First-principles data

LaYPt2 [Amm2]
functional: r2SCAN
average interband ε₂ between 800 and 2500 nm: 26

CaIr4B4 [P4_2/n]
functional: r2SCAN
average interband ε₂ between 800 and 2500 nm: 15